Co4 Fe1 Ni5 (space group P4/mmm)
functional: GGA-PBEsol
minimum optical phonon frequency ω_min at the Γ point (imaginary modes negative): 95.33 cm⁻¹

Al5 Sc3 (space group Cmmm)
functional: GGA-PBEsol
minimum optical phonon frequency ω_min at the Γ point (imaginary modes negative): 91.57 cm⁻¹

ScY2Ga2N5 (space group Imm2)
functional: GGA-PBEsol
minimum optical phonon frequency ω_min at the Γ point (imaginary modes negative): 56.98 cm⁻¹

C₂H₇N₃O₂ (space group P-1), at 2 GPa
functional: PET-OMAD-S+D3(BJ) (machine-learned potential)
minimum optical phonon frequency ω_min at the Γ point (imaginary modes negative): 74.87 cm⁻¹

La1 Pb2 Pt1 (space group P4/nmm)
functional: SevenNet-0 (machine-learned potential)
remark: doubtful: it relaxed to a cell whose proportions differ from the given one's by over 8%
minimum optical phonon frequency ω_min at the Γ point (imaginary modes negative): 19.66 cm⁻¹

Cd1 Na2 Sb2 Sr1 (space group P-4m2)
functional: PET-OMAD-S (machine-learned potential)
minimum optical phonon frequency ω_min at the Γ point (imaginary modes negative): 48.03 cm⁻¹

Cd1 K1 Li1 Se2 (space group C2/m)
functional: SevenNet-0 (machine-learned potential)
minimum optical phonon frequency ω_min at the Γ point (imaginary modes negative): 36.97 cm⁻¹

Pt1 W8 (space group I4/mmm)
functional: PET-MAD-S 1.6 (machine-learned potential)
minimum optical phonon frequency ω_min at the Γ point (imaginary modes negative): 73.19 cm⁻¹

Cd2Be5S7 (space group R3m)
functional: PET-OMat-S (machine-learned potential)
minimum optical phonon frequency ω_min at the Γ point (imaginary modes negative): 35.98 cm⁻¹

Hg3 Pb1 Se3 Te1 (space group Cm)
functional: PET-OMat-S+D3(BJ) (machine-learned potential)
minimum optical phonon frequency ω_min at the Γ point (imaginary modes negative): 10.24 cm⁻¹

Ag1 Cu2 Ga1 (space group P4/mmm)
functional: HSE
minimum optical phonon frequency ω_min at the Γ point (imaginary modes negative): 68.24 cm⁻¹

Fe3 Mn1 (space group P2/m)
functional: BEEF-vdW
minimum optical phonon frequency ω_min at the Γ point (imaginary modes negative): 171.5 cm⁻¹